According to HSE06 on r2SCAN geometries, an In atom (bonded to 6 O; 3.32 Å from the defect) at an O vacancy holding one H (charge -1; as H on metal; the missing O was bonded to 3 In; nearest metals In at 1.7 Å, In at 1.9 Å, In at 2.2 Å, In at 3.3 Å and In at 3.7 Å) in amorphous InZnO_x (In/Zn = 2/1) (remark: such values missed their lab check, which had only other elements; a learned potential made the glass; it may ionize in a larger cell; metals trap two of the electrons, and in HSE06 such forms are almost never as stable as charge +1) has a quadrupole coupling C_Q of ¹¹⁵In of 198 MHz.

At the LAK on r2SCAN geometries level, an In atom (with a share of the trapped electrons; neighbours O at 2.14, 2.18, 2.19, 2.19 and 2.38 Å; nearest metal In at 2.79 Å; 2.05 Å from the defect) at an O vacancy (charge 0; the missing O was bonded to 4 In; nearest metals In at 2.0 Å, In at 2.1 Å, In at 2.5 Å, In at 2.7 Å and Ga at 3.4 Å) in amorphous In-Ga-Zn oxide (In:Ga:Zn = 4:1:1) (remark: such values missed their lab check, which had only other elements; a learned potential made the glass) shows a quadrupole coupling C_Q of ¹¹⁵In of -90 MHz and a field-gradient asymmetry η of 0.55.

At the r²SCAN level, an In atom (bonded to 5 O; to 6 O without the defect; 3.85 Å from the defect) at an O vacancy holding two H (charge +2; as one H on metal and a hydroxyl; the missing O was bonded to 3 In and 1 Ga; nearest metals Ga at 1.8 Å, In at 2.2 Å, In at 2.5 Å, In at 2.8 Å and In at 3.6 Å) in amorphous InGaZnO_x (In/Ga/Zn molar ratio 10/1/1) (remark: such values missed their lab check, which had only other elements; a learned potential made the glass; includes a lasting rearrangement of the glass; the sign means little, as η is near 1) shows a quadrupole coupling C_Q of ¹¹⁵In of 250 MHz and a field-gradient asymmetry η of 0.96.

According to r²SCAN, an In atom (with a share of the trapped electrons; neighbours O at 2.15, 2.15, 2.23, 2.25 and 2.33 Å; nearest metal In at 3.07 Å; 2.63 Å from the defect) at interstitial H (charge -1; as a hydroxyl; nearest metals In at 2.6 Å, In at 2.6 Å, Ga at 2.8 Å, Ga at 2.9 Å and In at 2.9 Å) in amorphous InGaO_x (In/Ga = 2/1) (remark: such values missed their lab check, which had only other elements; a learned potential made the glass; it may ionize in a larger cell; metals trap two of the electrons, and in HSE06 such forms are almost never as stable as charge +1; includes a lasting rearrangement of the glass) has a quadrupole coupling C_Q of ¹¹⁵In of 140 MHz and a field-gradient asymmetry η of 0.44.

According to HSE06 on r2SCAN geometries, an In atom (bonded to 5 O; to 4 O without the defect; 3.40 Å from the defect) at an O vacancy holding one H (charge +1; as H on metal; the missing O was bonded to 2 In, 1 Ga and 1 Zn; nearest metals Ga at 1.8 Å, Zn at 2.1 Å, In at 2.2 Å, In at 2.5 Å and In at 3.4 Å) in amorphous InGaZnO_x (In/Ga/Zn molar ratio 3/2/1) (remark: such values missed their lab check, which had only other elements; a learned potential made the glass; the sign means little, as η is near 1) has a quadrupole coupling C_Q of ¹¹⁵In of 336 MHz.

At the HSE06 on r2SCAN geometries level, an In atom (bonded to 5 O; to 4 O without the defect; 3.64 Å from the defect) at an O vacancy (charge 0; the missing O was bonded to 4 In; nearest metals In at 1.8 Å, In at 1.9 Å, In at 1.9 Å, In at 3.6 Å and In at 3.7 Å) in amorphous In-Ga-Zn oxide (In:Ga:Zn = 5:1:3) (remark: such values missed their lab check, which had only other elements; a learned potential made the glass; the sign means little, as η is near 1) shows a quadrupole coupling C_Q of ¹¹⁵In of 209 MHz.

According to HSE06 on r2SCAN geometries, an In atom (bonded to 4 O; to 5 O without the defect; 2.94 Å from the defect) at interstitial H (charge -1; as H on metal; nearest metals In at 1.8 Å, In at 2.7 Å, Zn at 2.9 Å, In at 2.9 Å and Zn at 3.5 Å) in amorphous InZnO_x (In/Zn = 1/1) (remark: such values missed their lab check, which had only other elements; a learned potential made the glass; the structure isn't a minimum in HSE06; usually not the lowest form at this charge) has a quadrupole coupling C_Q of ¹¹⁵In of -205 MHz.

At the HSE06 on r2SCAN geometries level, an In atom (bonded to 6 O; 3.51 Å from the defect) at interstitial H (charge -1; as a hydroxyl; nearest metals In at 2.5 Å, In at 2.5 Å, In at 2.6 Å, In at 2.8 Å and In at 3.2 Å) in amorphous InGaO_x (In/Ga = 3/1) (remark: such values missed their lab check, which had only other elements; a learned potential made the glass; metals trap two of the electrons, and in HSE06 such forms are almost never as stable as charge +1; includes a lasting rearrangement of the glass; the sign means little, as η is near 1) shows a quadrupole coupling C_Q of ¹¹⁵In of -162 MHz.

According to r²SCAN, an In atom (bonded to 5 O; 2.51 Å from the defect) at interstitial H (charge -1; as a hydroxyl; nearest metals Zn at 2.4 Å, Zn at 2.4 Å, Zn at 2.4 Å, Zn at 2.4 Å and In at 2.5 Å) in amorphous InZnO_x (In/Zn = 1/2) (remark: such values missed their lab check, which had only other elements; a learned potential made the glass; it may ionize in a larger cell; metals trap two of the electrons, and in HSE06 such forms are almost never as stable as charge +1) has a quadrupole coupling C_Q of ¹¹⁵In of 310 MHz and a field-gradient asymmetry η of 0.46.

According to HSE06 on r2SCAN geometries, an In atom (bonded to 4 O at 2.02 to 2.08 Å) in amorphous InGaZnO_x (In/Ga/Zn molar ratio 1/4/1) (defect-free quenched configuration #6) (remark: such values missed their lab check, which had only other elements; a learned potential made the glass) has a quadrupole coupling C_Q of ¹¹⁵In of -188 MHz.

At the HSE06 on r2SCAN geometries level, an In atom (bonded to 5 O at 2.05 to 2.18 Å) in amorphous InZnO_x (In/Zn = 5/1) (defect-free quenched configuration #5) (remark: such values missed their lab check, which had only other elements; a learned potential made the glass) shows a quadrupole coupling C_Q of ¹¹⁵In of 202 MHz.

According to r²SCAN, an In atom (bonded to 6 O; 3.91 Å from the defect) at an O vacancy (charge 0; the missing O was bonded to 1 In, 1 Ga and 1 Zn; nearest metals Ga at 1.7 Å, Zn at 1.9 Å, In at 2.4 Å, Zn at 3.0 Å and Zn at 3.5 Å) in amorphous In-Ga-Zn oxide (In:Ga:Zn = 4:2:3) (remark: such values missed their lab check, which had only other elements; a learned potential made the glass; the sign means little, as η is near 1) has a quadrupole coupling C_Q of ¹¹⁵In of 110 MHz and a field-gradient asymmetry η of 0.96.

At the HSE06 on r2SCAN geometries level, an In atom (neighbours O at 2.09, 2.09, 2.25 and 2.34 Å; H at 1.74 Å; nearest metal Zn at 3.03 Å; 1.74 Å from the defect) at two interstitial H from a split H2 (charge 0; as one H on metal and a hydroxyl; the metals nearest to either H are In at 1.7 Å, Zn at 2.4 Å, Zn at 2.4 Å, In at 2.8 Å and Zn at 3.4 Å) in low-density amorphous structure of InGaZnO4 at 4.75 grams per cubic centimetre (remark: such values missed their lab check, which had only other elements; a learned potential made the glass; the structure isn't a minimum in HSE06) shows a quadrupole coupling C_Q of ¹¹⁵In of -384 MHz and a field-gradient asymmetry η of 0.69.

At the LAK on r2SCAN geometries level, an In atom (bonded to 6 O; to 5 O without the defect; 2.77 Å from the defect) at interstitial H (charge -1; as a hydroxyl; nearest metals Ga at 2.6 Å, Ga at 2.7 Å, In at 2.7 Å, In at 2.8 Å and In at 3.2 Å) in amorphous In-Ga-Zn oxide (In:Ga:Zn = 3:1:1) (remark: such values missed their lab check, which had only other elements; a learned potential made the glass; metals trap two of the electrons, and in HSE06 such forms are almost never as stable as charge +1; the sign means little, as η is near 1) shows a quadrupole coupling C_Q of ¹¹⁵In of -150 MHz.

According to HSE06 on r2SCAN geometries, an In atom (bonded to 5 O at 2.09 to 2.23 Å) (the higher in coupling of 2 such) in am-In2O3 (defect-free quenched configuration #7) (remark: such values missed their lab check, which had only other elements; a learned potential made the glass) has a quadrupole coupling C_Q of ¹¹⁵In of 270 MHz.

At the HSE06 on r2SCAN geometries level, an In atom (bonded to 5 O at 2.05 to 2.29 Å) in amorphous InGaZnO_x (In/Ga/Zn molar ratio 2/1/2) (defect-free quenched configuration #5) (remark: such values missed their lab check, which had only other elements; a learned potential made the glass) shows a quadrupole coupling C_Q of ¹¹⁵In of 236 MHz.